Simulation summary

pair of neutral Na atoms in vacuum, lowest electronic state found, classical scattering by the repulsive part of the potential, by centre-of-mass energy by scalar-relativistic CCSD(T) (remark: not checked against measurements) -> diffusion cross-section Q⁽¹⁾ at E = 100 eV 2.30 Å², diffusion cross-section Q⁽¹⁾ at E = 300 eV 1.17 Å², diffusion cross-section Q⁽¹⁾ at E = 1000 eV 0.468 Å², diffusion cross-section Q⁽¹⁾ at E = 3000 eV 0.186 Å²